First-principles data

crystal	space group	method	net moment [μB per atom]
manganese indium oxide (Mn$_{5}$InO$_{7}$)	No. 194	PBE+U	0.00
ilmenite TiFeO$_{3}$	No. 148	r²SCAN	0.00